1. NbTe4 (niobium tetratelluride) (space group P4/mcc), (110) slab, film 13.8 angstroms in thickness: HSE06 work function 3.81 eV
2. CuZnSe2 (space group R3m), (11-20) surface, 7.8 Å film: LDA work function 5.79 eV
3. (010)-oriented MoWSi4 surface (space group P21/m), film 9.1 angstroms in thickness: PBE work function 4.29 eV
4. (001)-oriented Nb2TaC3 surface (space group Immm), film 14.3 angstroms in thickness: PBE work function 3.83 eV